First-principles data

RbAlF4 (P4/mbm) / r²SCAN / density 3.81 g/cm³ / E_compound − E_competing phases -19 meV/atom / E_coh 4.96 eV per atom
tetragonal ordered K₁.₅Na₀.₅S (P4̄m2) / r²SCAN / density 1.80 g/cm³ / E_compound − E_competing phases 52 meV/atom
hexagonal KLaEuF₆ (P6̄) / r²SCAN / density 5.39 g/cm³ / E_compound − E_competing phases -7 meV/atom / E_coh 5.41 eV per atom
rhombohedral Ag₂MnO₂ (R3̄m) / r²SCAN / density 7.63 g/cm³ / E_compound − E_competing phases 52 meV/atom / E_coh 4.08 eV per atom / D(EF) 0.31 per eV per atom
rhombohedral FeVO₃ (R3̄) / r2SCAN+U / density 5.07 g/cm³
CaPbTi2O6 (P4mm) / r²SCAN / density 5.92 g/cm³ / E_compound − E_competing phases 33 meV/atom / E_coh 6.09 eV per atom
triclinic MgZnB₂O₅ (P1̄) / r2SCAN+rVV10 / density 3.74 g/cm³ / E_compound − E_competing phases 24 meV/atom / E_coh 5.92 eV per atom
rhombohedral rubidium tin trichloride (R3m) / r²SCAN / density 1.98 g/cm³ / E_compound − E_competing phases 67 meV/atom / E_coh 3.15 eV per atom
cubic lithium iodide (I4̄3m) / PBE / density 2.67 g/cm³ / E_compound − E_competing phases 34 meV/atom / E_coh 2.67 eV per atom; vs experimental value: LiI (Fm-3m): density = 4.06 g/cm³ (activated scintillator), cohesive energy = 2.7808 eV per atom (standard enthalpy of atomisation at 298 K)
tetragonal Sr₃Fe₂O₅Br₂ (I4/mmm) / r2SCAN+U / density 4.97 g/cm³ / E_compound − E_competing phases -16 meV/atom
orthorhombic Gd₂Si₂B₃ (Immm) / PBE / density 6.19 g/cm³ / E_compound − E_competing phases 73 meV/atom / E_coh 5.61 eV per atom / D(EF) 0.45 per eV per atom
KNa3Co2O6 (P1) / r²SCAN / density 2.95 g/cm³ / E_compound − E_competing phases 42 meV/atom / E_coh 3.99 eV per atom
monoclinic MnGa₃O₆ (C2/m) / r²SCAN / density 4.60 g/cm³ / E_compound − E_competing phases 63 meV/atom / E_coh 4.90 eV per atom
orthorhombic Na₃BeAlSi₂O₈ (P2₁2₁2) / r²SCAN / density 2.69 g/cm³ / E_compound − E_competing phases -11 meV/atom / E_coh 5.67 eV per atom; vs experimental value: density = 2.4 g/cm³ (orthorhombic, single crystal, measured density)
orthorhombic Na₃MnO₄ (Pmn2₁) / r²SCAN / density 2.68 g/cm³ / E_compound − E_competing phases -53 meV/atom / E_coh 4.08 eV per atom
orthorhombic Ca₂WPN₅ (Pmc2₁) / r²SCAN / density 5.66 g/cm³ / E_coh 5.42 eV per atom
orthorhombic V₃BeN (Cmcm) / r²SCAN / density 5.60 g/cm³ / E_compound − E_competing phases -18 meV/atom / E_coh 5.27 eV per atom / D(EF) 0.47 per eV per atom
half-Heusler LiInSn / PBE / density 5.10 g/cm³ / E_compound − E_competing phases 29 meV/atom / E_coh 2.56 eV per atom / D(EF) 0.08 per eV per atom
orthorhombic LaAuAl (Pnma) / r²SCAN / density 8.67 g/cm³ / E_compound − E_competing phases 23 meV/atom / E_coh 4.44 eV per atom / D(EF) 0.82 per eV per atom
cubic ScFeCo₄ (F4̄3m) / r²SCAN / density 7.37 g/cm³ / E_coh 4.74 eV per atom / D(EF) 0.929 per eV per atom
orthorhombic potassium ferrite (Pna2₁) / r2SCAN+U / density 3.28 g/cm³ / E_compound − E_competing phases 6 meV/atom
orthorhombic Ca₂ErRh₂ (Immm) / r²SCAN / density 6.39 g/cm³ / E_compound − E_competing phases 82 meV/atom / D(EF) 0.43 per eV per atom
tetragonal NaCuFe₂S₄ (I4̄2m) / r²SCAN / density 3.38 g/cm³ / E_coh 3.94 eV per atom
rhombohedral Ba₂MnTcO₆ (R3̄m) / r2SCAN+U / density 6.72 g/cm³ / E_compound − E_competing phases 5 meV/atom
tetragonal Cs₂C(CN) (I4/mmm) / r²SCAN / density 3.28 g/cm³ / E_compound − E_competing phases 210 meV/atom / E_coh 4.38 eV per atom
η2-CuAl (C2/m) / r²SCAN / density 5.49 g/cm³ / E_compound − E_competing phases -13 meV/atom / E_coh 3.98 eV per atom / D(EF) 0.19 per eV per atom; vs experimental value: density = 5.31 g/cm³ (η)
orthorhombic silver tantalate (Cmcm) / r2SCAN+rVV10 / density 9.09 g/cm³ / E_compound − E_competing phases 87 meV/atom / E_coh 6.20 eV per atom; vs experimental value: AgTaO3 (perovskite type): density = 9.244 g/cm³ (X-ray cell volume)
Li3Fe3Te2O12 (P2) / r²SCAN / density 5.11 g/cm³ / E_compound − E_competing phases 35 meV/atom / E_coh 4.46 eV per atom
cubic KCo₂F₆ (F4̄3m) / r2SCAN+U / density 3.67 g/cm³
orthorhombic BaSrOI₂ (Ima2) / r²SCAN / density 4.77 g/cm³ / E_compound − E_competing phases 20 meV/atom / E_coh 4.28 eV per atom
NbCoBe4 (P-6m2) / r²SCAN / density 5.17 g/cm³ / E_coh 4.59 eV per atom / D(EF) 0.48 per eV per atom
orthorhombic ThZrMn₄ (Cmc2₁) / r²SCAN / density 8.10 g/cm³ / E_compound − E_competing phases 47 meV/atom / E_coh 4.14 eV per atom / D(EF) 0.74 per eV per atom